Calculated properties

At the PBEsol+DMFT level, RuCo5Cu2 (P-6m2) shows a largest long-lived d-shell local moment in the paramagnetic state of 0.867 μ_B and a max. d-shell μ_inst of 1.648 μ_B.

At the PBEsol+DMFT level, the (110) facet of Mn2CoSn (F-43m) (4.2 Å film) shows a largest long-lived d-shell local moment in the paramagnetic state of 3.836 μ_B and a max. d-shell μ_inst of 3.932 μ_B.

According to PBEsol+DMFT, NiZrF6 (R-3) has a largest long-lived d-shell local moment in the paramagnetic state of 1.927 μ_B and a max. d-shell μ_inst of 1.946 μ_B.

According to PBEsol+DMFT, the (10-11) facet of Ti2Pd2Sn (R-3m) (3.7 Å film) has a largest long-lived d-shell local moment in the paramagnetic state of 0.644 μ_B, a max. d-shell μ_inst of 1.764 μ_B and a quasiparticle mass renormalization of 1.495.

At the PBEsol+DMFT level, the (10-10) facet of NbNi2Al (P63/mmc) (10.4 Å film) shows a largest long-lived d-shell local moment in the paramagnetic state of 0.389 μ_B, a max. d-shell μ_inst of 1.857 μ_B and a quasiparticle mass renormalization of 1.293.

At the PBEsol+DMFT level, CrPt4 (C2/m) shows a largest long-lived d-shell local moment in the paramagnetic state of 2.899 μ_B and a max. d-shell μ_inst of 3.331 μ_B.

According to PBEsol+DMFT, MnFe4Ni2Ga (Amm2) has a largest long-lived d-shell local moment in the paramagnetic state of 1.979 μ_B, a max. d-shell μ_inst of 2.784 μ_B and a quasiparticle mass renormalization of 3.100.

At the PBEsol+DMFT level, MnV2B4 (Imm2) shows a largest long-lived d-shell local moment in the paramagnetic state of 1.562 μ_B and a max. d-shell μ_inst of 2.347 μ_B.

According to PBEsol+DMFT, Y3NiGa3Sn2 (P-62m) has a largest long-lived d-shell local moment in the paramagnetic state of 0.096 μ_B, a max. d-shell μ_inst of 1.002 μ_B and a quasiparticle mass renormalization of 1.093.

According to PBEsol+DMFT, Co-site Ir (Ir_Co) in Heusler TiCo2Al (1 in 16) has a largest long-lived d-shell local moment in the paramagnetic state of 0.406 μ_B and a max. d-shell μ_inst of 1.583 μ_B.

According to PBEsol+DMFT, the (110) facet of FeRhPdZn (F-43m) (6.3 Å film) has a largest long-lived d-shell local moment in the paramagnetic state of 2.937 μ_B and a max. d-shell μ_inst of 3.054 μ_B.

According to PBEsol+DMFT, N substituting for O (site 4 of 8) in HfTa2TiO8 (Cm) (1 in 24) has a largest long-lived d-shell local moment in the paramagnetic state of 0.275 μ_B and a max. d-shell μ_inst of 1.237 μ_B.

At the PBEsol+DMFT level, a neutral Ge-on-Mn antisite (Ge_Mn) in Mn2GeS4 (Fd-3m) (28-atom cell) shows a largest long-lived d-shell local moment in the paramagnetic state of 4.485 μ_B and a max. d-shell μ_inst of 4.531 μ_B.

At the PBEsol+DMFT level, CaLaTi2O6 (R32) shows a largest long-lived d-shell local moment in the paramagnetic state of 0.211 μ_B and a max. d-shell μ_inst of 1.266 μ_B.

According to PBEsol+DMFT, the (110) facet of CoAu5 (P4/mmm) (8.1 Å film) has a largest long-lived d-shell local moment in the paramagnetic state of 1.857 μ_B and a max. d-shell μ_inst of 1.954 μ_B.

According to PBEsol+DMFT, the (100) facet of FePdP (P4/nmm) (9.0 Å film) has a largest long-lived d-shell local moment in the paramagnetic state of 1.726 μ_B, a max. d-shell μ_inst of 2.268 μ_B and a quasiparticle mass renormalization of 2.883.

At the PBEsol+DMFT level, a neutral Mo-on-vanadium antisite (Mo_V) (site 1 of 2) in V2WMoS8 (P3m1) (36-atom cell) shows a largest long-lived d-shell local moment in the paramagnetic state of 0.480 μ_B and a max. d-shell μ_inst of 1.807 μ_B.

At the PBEsol+DMFT level, a (100) film of V2MnPd8 (about 13 Å thick (on the ordered crystal's own axes), with Au for the outermost Pd) shows a largest long-lived d-shell local moment in the paramagnetic state of 3.977 μ_B and a max. d-shell μ_inst of 4.062 μ_B.

According to PBEsol+DMFT, NbVMn2 (P4/mmm) has a largest long-lived d-shell local moment in the paramagnetic state of 0.138 μ_B, a max. d-shell μ_inst of 1.859 μ_B and a quasiparticle mass renormalization of 1.251.

At the PBEsol+DMFT level, Ni substituting for Ag (site 2 of 2) in Ag2GaBO4 (I-4) (12.5% Ni) shows a largest long-lived d-shell local moment in the paramagnetic state of 0.982 μ_B and a max. d-shell μ_inst of 1.023 μ_B.

According to PBEsol+DMFT, Pt3NiS8 (R-3m) has a largest long-lived d-shell local moment in the paramagnetic state of 0.000 μ_B and a max. d-shell μ_inst of 1.107 μ_B.

At the PBEsol+DMFT level, the (100) facet of NbMo4 (I4/m) (3.5 Å film) shows a largest long-lived d-shell local moment in the paramagnetic state of 0.170 μ_B, a max. d-shell μ_inst of 1.789 μ_B and a quasiparticle mass renormalization of 1.137.

According to PBEsol+DMFT, Sc3Pd2Ni (P4/mmm) has a largest long-lived d-shell local moment in the paramagnetic state of 0.056 μ_B and a max. d-shell μ_inst of 1.022 μ_B.

According to PBEsol+DMFT, B-site Al (Al_B) in MnB2TiO6 (R-3) (12.5% Al) has a largest long-lived d-shell local moment in the paramagnetic state of 4.855 μ_B and a max. d-shell μ_inst of 4.870 μ_B.

At the PBEsol+DMFT level, the (010) facet of HNiOCl (R3m) (6.5 Å film) shows a largest long-lived d-shell local moment in the paramagnetic state of 1.878 μ_B and a max. d-shell μ_inst of 1.911 μ_B.

According to PBEsol+DMFT, the (100) facet of TaFe2Pt (I-4m2) (3.7 Å film) has a largest long-lived d-shell local moment in the paramagnetic state of 2.215 μ_B and a max. d-shell μ_inst of 2.547 μ_B.

At the PBEsol+DMFT level, the (10-10) facet of FeB4 (P63/mmc) (9.9 Å film) shows a largest long-lived d-shell local moment in the paramagnetic state of 1.073 μ_B, a max. d-shell μ_inst of 1.989 μ_B and a quasiparticle mass renormalization of 1.808.

At the PBEsol+DMFT level, the (001) facet of ZrTiSn (I4/mmm) (7.8 Å film) shows a largest long-lived d-shell local moment in the paramagnetic state of 0.510 μ_B, a max. d-shell μ_inst of 1.698 μ_B and a quasiparticle mass renormalization of 1.287.

At the PBEsol+DMFT level, BaCrS3 (P63/mmc) shows a largest long-lived d-shell local moment in the paramagnetic state of 1.991 μ_B and a max. d-shell μ_inst of 2.561 μ_B.

According to PBEsol+DMFT, the (110) surface of NiAu2 (I4/mmm) (4.0 Å film) has a largest long-lived d-shell local moment in the paramagnetic state of 0.757 μ_B, a max. d-shell μ_inst of 1.038 μ_B and a quasiparticle mass renormalization of 5.959.

At the PBEsol+DMFT level, IrPdGe2 (Pmn21) shows a largest long-lived d-shell local moment in the paramagnetic state of 0.020 μ_B, a max. d-shell μ_inst of 0.794 μ_B and a quasiparticle mass renormalization of 1.005.

According to PBEsol+DMFT, Mn5Te4 (I4/m) has a largest long-lived d-shell local moment in the paramagnetic state of 2.258 μ_B and a max. d-shell μ_inst of 2.854 μ_B.